Calculated properties

When Nd8 Ni8 Sb8 Sr3 Te3 [Imm2] is calculated with HSE06 (remark: 4f levels left out), the computed band gap E$_g$ is 0.4 eV.

We ran vdW-DF-cx on Cs1 P3 Sn1 [R$\bar{3}$m] and found that its net spin moment is 0.0 Bohr magnetons per atom.

When Ca1 Sn1 Sr1 [Pnma] is calculated with the study of doping limits (r2SCAN+rVV10, against HSE06's band edges), the E$_F$ − E$_V$ at the p-type doping limit is -0.68 eV and the n-type Fermi-level limit below E$_C$ is -0.78 eV.

When Ba3 Ru4 Sn13 [Pm$\bar{3}$n] is calculated with r²SCAN, the computed band gap E$_g$ is 0.0 eV.

When the (001) surface of La12CoNi9Ir2Al12 [Pm] is calculated with r²SCAN, the ΔE$_{ads}$ of undissociated CH$_4$ at the r²SCAN level is -0.11 eV.

We ran r²SCAN on O6 Sc1 Ti2 V1 [R3] and found that its ΔE$_f$ is -3.2 eV atom⁻¹.

We ran r²SCAN on Hf2WC3 [P63/mmc] and found that its average volume per atom is 12 Å^3/atom.

We ran r²SCAN on the (0001) face of Hf1 O6 Sr1 Te1 [P312] (remark: may be polar) and found that its surface formation energy is 2.0 J/m^2.

When Gd$_3$O(CO$_3$)$_3$(OH) [C2] is calculated with HSE06, the computed minimum vertical gap between the valence and conduction bands is 6.31 eV.

We ran r²SCAN on the (101) surface of La4Bi2O9 [P1] and found that its surface formation energy is 0.5 J/m^2.

When the (31$\bar{1}$) face of Mg2 O8 Pt1 Ti2 [C2/m] is calculated with r²SCAN, the surface formation energy is 1.1 J/m^2.

When As5 Hf4 Si3 [Pm] is calculated with r²SCAN, the calculated density is 9.05 g/cm3, the energy relative to competing phases is 33 meV atom⁻¹, the atomisation energy per atom is 5.24 eV atom⁻¹ and the total density of states (TDOS) at E$_F$ is 0.28 per eV per atom.

We ran HSE06 on indium(I) chloride (InCl) [I$\bar{4}$2m] and found that its computed band gap E$_g$ is 1.9 eV.

When the (010) face of Au2 Hg2 In1 Pd9 Sb2 [Cmmm] is calculated with BEEF-vdW, on RPBE's structures, the energy of adsorption E$_{ad}$ of oxygen at the BEEF-vdW level is 2.54 eV, the OOH adsorption energy (BEEF-vdW) is 3.97 eV and the BEEF-vdW adsorption energy difference E$_{ads}$(O) − E$_{ads}$(OOH) is -1.42 eV.

We ran r2SCAN+rVV10 on Cs1 Hf8 Nb8 Sb9 Si16 Te7 [Cm] and found that its surface energy weighted by Wulff facet area fractions is 0.43 J/m^2, its area fraction of the dominant facet family in the Wulff shape is 77 %, its Wulff shape flatness is 6.85, its elongation of the Wulff shape is 1, its ECS sphericity is 0.54 and its ΔE$_f$ (5 nm particle) is -0.490 eV atom⁻¹.

We ran r²SCAN on the (111) face of Al2 Fe1 Si2 W1 [F222] (NM calculation) (remark: may be polar) and found that its surface formation energy is 2.0 J/m^2.

We ran PBE0 on YZnF5 [C2/c] and found that its computed minimum vertical gap between the valence and conduction bands is 8.47 eV, its calculated density is 4.03 g/cm3 and its energy relative to competing phases is 30 meV atom⁻¹.

When Ba4 H6 Lu3 Na1 O6 [P2$_1$/c] is calculated with r2SCAN+U, at the ground state's structure, the predicted Ce³⁺ 5d level position below the host CBM is 1.23 eV.

We ran r²SCAN on Ir8 Tl1 W1 [Cmcm] and found that its calculated density is 19.95 g/cm3, its energy relative to competing phases is 57 meV atom⁻¹, its atomisation energy per atom is 6.80 eV atom⁻¹ and its total density of states (TDOS) at E$_F$ is 0.63 per eV per atom.

We ran r²SCAN on K1 Mn1 O8 W2 [P$\bar{1}$] and found that its net spin moment is 0.0 Bohr magnetons per atom.

We ran G0W0@r2SCAN (with r2SCAN's spin-orbit coupling added) on Ag2 Ge1 Hg1 S2 Se2 [C2] and found that its computed direct QP gap (G₀W₀+SOC) is 1.05 eV and its computed offset of the smallest direct gap above the band gap in G0W0 with SOC is 0.00 eV.

We ran HSE06 on Sr10Sb2Te7 [R-3m] and found that its computed minimum vertical gap between the valence and conduction bands is 1.98 eV.

We ran derived from a search for surface states (r2SCAN+rVV10) on ordered TlInSe$_{0.5}$S$_{1.5}$ [C2/c] and found that its surface band gap as a percentage of the bulk gap at the semi-local level is 100 %.

We ran r2SCAN+U on B2 O4 V1 [C2/c] and found that its average volume per atom is 8 Å^3/atom.

We ran r2SCAN+U on Ge1 Mo1 O5 [Cmcm] and found that its computed band gap E$_g$ is 1.9 eV.

When Gd1 Li1 O4 Si1 [P4$_1$22] is calculated with HSE06, the computed minimum vertical gap between the valence and conduction bands is 5.03 eV.

When the (0001) face of Cs1 O3 Rb1 Sn2 [R$\bar{3}$m] is calculated with r²SCAN (remark: may be polar), the surface formation energy is 0.4 J/m^2.

We ran HSE06 on O3 Sn1 Ti1 [P2$_1$/c] and found that its net spin moment is 0.0 Bohr magnetons per atom.

When As1 Bi1 S3 [P2$_1$/c] is calculated with r2SCAN+D4, the computed band gap E$_g$ is 1.8 eV.

When Ba1 Bi4 Hf4 O18 Rb6 [P2/m] is calculated with r²SCAN, the ΔE$_f$ is -2.4 eV atom⁻¹.

We ran r²SCAN on ordered Rb$_{0.75}$K$_{0.25}$VF$_6$ [R$\bar{3}$] and found that its net spin moment is 0.0 Bohr magnetons per atom.

We ran r²SCAN on Be1 Ti2 Zn1 [Fm$\bar{3}$m] and found that its calculated density is 5.04 g/cm3, its energy relative to competing phases is 74 meV atom⁻¹, its atomisation energy per atom is 3.81 eV atom⁻¹ and its total density of states (TDOS) at E$_F$ is 0.24 per eV per atom.